First-principles data

r²SCAN+rVV10 predicts that a bilayer of SnSSe (S-Sn-Se from the bottom) sliding from AbC AcB to AbC BaC stacking (site order: bottom to top, uppercase = anion) (remark: not checked against measurements) has a ΔE_slide out of the AbC AcB stacking configuration of 15.30 meV per unit cell and a peak shear stress τ_max, sliding from the AbC BaC stacking of 387 MPa.